Computed values

We ran HISS on an O dangling bond (backed by one Si) with F in place of the O near the interface of SiO2 on Si0.75Ge0.25(001) strained to Si (5.4 Å into the amorphous SiO2 from interface 1) (remark: one site in one model; shallow levels aren't counted) and found that its stable charge state q for EF anywhere in the Si0.75Ge0.25 band gap is 0.00 e.

We ran TASK on Ge on Si's site near the interface of pseudomorphic Si0.75Ge0.25 on Si(001) (2.0 Å into the Si from interface 1, at a site bonded to 4 Si) (remark: one site in one model; shallow levels aren't counted) and found that its stable charge state q for EF anywhere in the Si0.75Ge0.25 band gap is 0.00 e.